Computed values

When the O-site F dopant in amorphous InGaZnO (In/Ga/Zn = 2/3/1) (on O site, pre-defect bond distances to Ga/In/In = 1.83/2.01/2.33 Å) is calculated with HSE06 (relaxed in HSE06) (remark: a learned potential made the glass; not checked against measurements; one site in one model), the Fermi level, counted upwards from the conduction band minimum, at which the ion takes two electrons and parts into a neutral O vacancy and a distant ion (charge +1) is -0.20 eV.
When HfCp(NMe2)3 adsorbed on bare Al (111) (molecularly adsorbed at 0.91 per nm²) is calculated with r2SCAN+rVV10 (remark: some Bader basins are ill defined), the net atoms-in-molecules (Bader) charge on the adsorbate is -0.21 e.
When amorphous indium titanium oxide (In:Ti = 5:1 in atomic ratio) with interstitial hydrogen is calculated with HSE06 (relaxed in HSE06) (remark: a learned potential made the glass; the activation energy is too high, to judge by measurements on In-Ga-Zn oxides), the standard deviation over samples of the long-range migration barrier from the deepest site, charge +1 is 0.16 eV.
We ran rev-vdW-DF2 on CO-precovered Ru(0001) (9.8 CO per nm²) with adsorbed NH$_2$NH (slab area 1.02 × 10⁻¹⁴ cm² per cell) (remark: this method missed its lab check on clean surfaces) and found that its formation energy w.r.t. NH$_3$(g) + H$_2$(g) is -0.35 eV and its ΔΔE_ads vs. clean surface (positive = weaker binding) is -0.39 eV.
When the band of the antisymmetric N-H stretch of weakly hydrogen-bonded NH2 bonded to Si (5 modes per cell) at the reacting site before the step N-MoF5* + N2H4 → N-MoF4(NHNH2)* + HF (earlier: MoF6 binds at N-H and loses F as HF; one surface proton had also moved) on β-Si3N4(0001) with 6.0 NH2 and 6.0 NH per nm² (1.5 nm² cell) is calculated with GGA-PBEsol (remark: such values missed their lab check in r2SCAN+rVV10), the harmonic band position averaged over modes with intensities as weights is 3513 cm-1.
When CO on GaN(0001) with 75% of the top-layer Ga atoms bonded to H (molecularly adsorbed at 0.95 per nm²) is calculated with ωB97M-V//r2SCAN+rVV10 (remark: not checked against measurements; the slab has an unscreened polarization field), the binding energy to the surface (negative if bound) is -0.76 eV.
We ran rev-vdW-DF2 on the HCN adsorbate on the silicon-terminated (110) face of Mo$_3$Si already covered by 17.7 additional silicon atoms per square nanometer (slab area 1.35 × 10⁻¹⁴ cm² per cell) (remark: the search may have missed a lower arrangement of the layer) and found that its net QTAIM charge on the adsorbate is -2.61 e, its work-function difference between the surface with and without the adsorbate is -0.03 eV and its wavenumber of the stiffest harmonic adsorbate mode is 2936 cm-1.
We ran r2SCAN+rVV10 on a 6-atom Nb cluster on monolayer WS2 (lowest form found, unreacted with the surface) (remark: this method missed its lab check) and found that its energy per metal atom referenced to the bulk phase of the metal is 2.31 eV, its per-atom atomisation energy of the adsorbed cluster into gas-phase atoms, leaving the clean slab is 4.45 eV, its dissociation energy into adsorbed 4-atom and 2-atom clusters is 4.48 eV and its dissociation energy into adsorbed 3-atom and 3-atom clusters is 4.20 eV.
We ran rev-vdW-DF2 on an ordered monolayer of the carboxylic acid C11H5F17O2 (R-COOH → RCOO* + H*, R = 1H,1H,2H,2H-perfluorodecyl, H* on a surface anion) on clean MgO(100) surface (areal density 2.84 nm⁻², 1-molecule supercell) (remark: this kind of calculation missed its lab check; such changes were mostly too negative) and found that its work function shift relative to the uncoated surface, from the vacuum potential step in the absence of band bending is 2.09 eV.
We ran rev-vdW-DF2 on molybdenum cluster (n = 4) on a bare monoclinic-phase ZrO$_2$($\bar{1}$11) substrate (adsorption only, no surface reaction) (remark: the same calculation in r2SCAN+rVV10 missed its lab check) and found that its E(heaped or upright) − E(flat-lying) is 0.18 eV.
When Ta(CH$_3$)$_2$(NH$_2$)Cl$_2$(ads) → Ta(CH$_3$)$_2$Cl$_2$(ads) + NH$_2$(ads) on ε-TaN(10$\bar{1}$1) (N termination) is calculated with RPBE//rev-vdW-DF2 (remark: a bond is so stretched that an adsorbate may be little more than its pieces), the forward barrier E$_a$,fwd, referenced to the adsorbed reactant is 0.15 eV.
When an ordered monolayer of the amine C10H6F17N (R-NH2 → RNH2*, R = 1H,1H,2H,2H-perfluorodecyl) on bare wurtzite ZnO(10$\bar{1}$0) (areal density 2.39 nm⁻², 2-molecule supercell) is calculated with rev-vdW-DF2 (remark: this kind of calculation missed its lab check; such tilts were far too large), the average tail tilt angle from the surface normal is 53 °.
We ran ωB97X-D3(BJ) on the transition structure for formation of MoO$_2$ClI and TiCl$_3$I via gas-phase ligand exchange of MoO$_2$I$_2$ with TiCl$_4$ (2-step reaction in the singlet state, step 2) and found that its imaginary frequency magnitude is 60 cm-1 and its Hirshfeld partial charge summed over the first reactant's atoms is 0.11 e.
When Be on B's site next to a vacancy of As in cubic BAs (F-43m) (charge 0, atom: As with 3 B at 2.06 to 2.09 Å and 1 Be at 2.18 Å, 2.2 Å from the defect) is calculated with HSE06 ΔSCF on r2SCAN geometries (remark: such values missed their lab check; one k-point can split like atoms by about 0.3 eV), the As 3d binding energy shift with respect to the pristine bulk is -0.64 eV.
When a W atom (bonded to 6 F, and to O of the surface) of intact adsorbed WF6 on HfO$_2$(001) (monoclinic, clean surface) (0.95 nm⁻² coverage) is calculated with r2SCAN+rVV10 (remark: the surface is metastable, as it has a lower form; at best metastable, as a reacted form is lower; a bond of the surface opens), the W-F bond length (min) is 1.82 angstrom, the maximum W–F bond length is 2.15 angstrom, the W(adsorbate)-O(surface) bond distance is 1.72 angstrom and the vertical distance above the highest heavy atom of the adsorbate-free surface is 1.4 angstrom.
When an O atom (bonded to 4 Zn at 1.86 to 2.06 Å) in amorphous Ga-Zn oxide (Ga:Zn = 1:5) (defect-free, quenched sample 4) is calculated with r²SCAN (remark: such values missed their lab check; a learned potential made the glass), the ¹⁷O quadrupole coupling constant (C_Q) is 2.12 MHz and the quadrupolar asymmetry parameter η$_Q$ is 0.61.
When Nb_Ni in FM Ni(100) (site depth 5.2 Å) is calculated with r2SCAN+rVV10 on rescaled rev-vdW-DF2 geometries (remark: the same calculation in rev-vdW-DF2 missed its lab check on pure metals), the Nb-on-Ni substitutional formation energy E$_{form}$ with chemical potentials from the elemental solids (Ni ferromagnetic) is -0.36 eV.
We ran HSE06 ΔSCF on r2SCAN geometries on an Al-on-La substitution complexed with a Sr-on-La substitution in hexagonal La$_2$O$_3$ (charge -1, atom: O with 1 Al at 1.79 Å, 2 La at 2.49 to 2.50 Å and 1 Sr at 2.79 Å, 1.8 Å from the defect) (remark: such values missed their lab check) and found that its oxygen 1s core-electron binding energy minus its value at the same site in the defect-free lattice is 0.17 eV and its O 1s XPS chemical shift vs. the mean of all oxygen sites in the defect-free crystal is 0.30 eV.
We ran RPBE//rev-vdW-DF2 on the reaction Ti(N(CH3)2)2(NH3)(Cp)* → Ti(HN(CH3)2)(N(CH3)2)(NH2)(Cp)* on N/Ti-terminated TiN(100) (remark: this method puts whole depositions too far uphill) and found that its ΔE$_{rxn}$ (species adsorbed separately) is -0.19 eV.
We ran LC-ωPBE-D3(BJ)/SMD//B3LYP-D4 on Si–C bond cleavage by aqueous OH⁻ in the low-k organosilicate cluster model Si(OH)$_3$-CH$_3$ (6 additional explicit water molecules, 1 M etchant, associative mechanism) (remark: this method missed its lab check) and found that its G(reactant complex) − G(separated reactants) at 25 °C is -9.3 kJ/mol, its Gibbs free energy difference ΔG at 25 °C of transition state 1 (Si-O formation accompanied by H transfer) with respect to the sum of the isolated reactants is 61.7 kJ/mol, its Gibbs free energy of the intermediate (adduct) relative to the separated reactants at 25 °C is 37.4 kJ/mol, its G(TS2) − ΣG(isolated reactants) for Si–C bond breaking with H transfer at 25 °C is 141.4 kJ/mol and its Gibbs free energy of the product complex relative to the separated reactants at 25 °C is -94.9 kJ/mol.
When the reaction Ge-S + H2 → Ge-H + H-S of one molecule with one Ge-S bond in a-GeS$_2$ (one typical bond, r = 2.26 Å, θ(Ge–S–Ge) = 82°, nearest neighbors of attacked Ge: 4 S, of leaving S: 2 Ge) is calculated with r2SCAN+rVV10 (remark: a learned potential made the glass), the zero-point contribution to the precursor-state energy (referenced to the gas-phase molecule and pristine glass) is 0.08 eV, the zero-point energy correction to the transition-state energy relative to the free gas and the empty glass is 0.08 eV and the zero-point energy correction to the reaction energy (relative to the free gas and the empty glass) is 0.16 eV.
We ran HISS on Sn on Ga's site next to a vacancy of Ga in zinc-blende GaAs (F-43m) (net spin 1 μB at charge -1 and 0 μB at charge -2) (remark: this method missed its lab check) and found that its ε(-1/-2) − E$_v$ is 0.70 eV and its E$_c$ − ε(-1/-2) is 1.02 eV.
We ran r²SCAN on N on Ge's site next to interstitial O in diamond-cubic Ge (Fd-3m) (at the measured lattice, charge 0, C1 symmetry, local vibrational mode: the 2nd highest of 4) (remark: the cell may be too small) and found that its harmonic frequency is 634 cm-1, its harmonic frequency calculated in the 64-atom host supercell with one k-point is 621 cm-1, its ω$_{harm}$ (¹⁶O→¹⁸O at defect O) is 633 cm-1 and its harmonic frequency ω with nitrogen-15 substituted for the defect's nitrogen-14 atom is 615 cm-1.
We ran HSE06 (partly with r2SCAN force constants) + T-matrix on an As-on-O substitution in alpha-Al$_2$O$_3$ (in the q = -1 charge state) (remark: not checked against measurements; the defect's scattering is probably a little low; a charged defect's resonance can depend on the cell's size) and found that its ν$_{res}$, lowest resonant scattering frequency of phonons, sharp or broad, from phase shifts is 3.4 THz.
We ran r2SCAN with HSE06 band edges + a polaron self-interaction correction on a Cd-on-Al substitution in normal spinel MgAl$_2$O$_4$ (best-case growth conditions for incorporation, μ_Cd = -1.42 eV and μ_Al = -6.77 eV with the elemental standard states as zero) (remark: not converged with the cell's size; not checked against measurements) and found that its formation energy (charge 0, Fermi level at VBM) is 2.35 eV.
We ran GGA-PBEsol on wurtzite GaN with Mg on 8.33% of the cation sites and Ge on 8.33% of the cation sites (stress-free, one quasi-random Ga40Mg4Ge4N48 cell, lowest unconstrained path found for polarization reversal in 48 formula units) (remark: not checked against measurements) and found that its transition-state energy for polarization switching, relative to the initial polar state is 104.0 meV per formula unit.
When an ordered monolayer of the alkyne C12H5F17 (Si-H* + R-C≡CH → Si-CH=CHR*, R = 1H,1H,2H,2H-perfluorodecyl) on Si(110):H (1 H per topmost Si) (areal density 2.39 nm⁻², 1-molecule supercell) is calculated with rev-vdW-DF2 (remark: this kind of calculation missed its lab check; such changes were mostly too negative), the work function shift relative to the uncoated surface, from the vacuum potential step in the absence of band bending is 0.54 eV.
We ran CCSD(T)//ωB97X-D3(BJ) on the gas-phase dissociative electron attachment e⁻ + PMe2(OtBu) → PMe2⁻ + OtBu (remark: not checked against measurements) and found that its 0 K thermochemical threshold energy is 3.11 eV.
When an Al atom (bonded to 3 C, and to O of the surface) of intact adsorbed AlEt3 on TiO$_2$(101) (anatase, clean surface) (0.86 nm⁻² coverage) is calculated with r2SCAN+rVV10 (remark: at best metastable, as a reacted form is lower), the Al-C bond length (min) is 1.97 angstrom, the maximum Al–C bond length is 2.10 angstrom, the Al(adsorbate)-O(surface) bond distance is 1.82 angstrom and the vertical distance above the highest heavy atom of the adsorbate-free surface is 1.8 angstrom.
When interstitial H near the interface of Al2O3 on Al0.25Ga0.75N(0001) (2.4 Å into the Al0.25Ga0.75N from interface 2, the N face, (000-1), of Al0.25Ga0.75N against Al2O3, bonded to 1 N at charge +1, bonded to 2 Al + 1 Ga at charge -1) is calculated with r²SCAN (remark: one site in one model; the same calculation in HSE06 missed its lab check), the thermodynamic charge-state transition energy (+1/-1) from the valence band top of Al$_{0.25}$Ga$_{0.75}$N is 2.64 eV.
When the recoil ejection of Ni from the surface of clean NiO(100) surface (nickel at a depth of 0.01 Å from the slab's highest atom, attached through 5 Ni–O bonds, recoiling perpendicularly outward, 0 K, 1.38 nm² cell) is calculated with r2SCAN molecular dynamics (remark: not checked against measurements), the estimated outward kinetic energy of the ejected Ni atom after a recoil of 8.785 eV is 0.43 eV and the estimated outward kinetic energy of the ejected Ni atom after a recoil of 11.57 eV is 3.21 eV.
When a Cu-on-Zn substitution in cubic zinc telluride ZnTe (F$\bar{4}$3m) (M$_{tot}$ = 1 μ_B at q = 0, M$_{tot}$ = 0 μ_B at q = -1) is calculated with HSE (remark: from an extrapolated curve; such barriers missed their lab check, and real ones can be far lower), the classical hole trapping barrier from configuration-coordinate potential energy curves, defect charge -1 before capture is 0.06 eV and the Marcus barrier for hole capture in charge state -1 is 0.04 eV.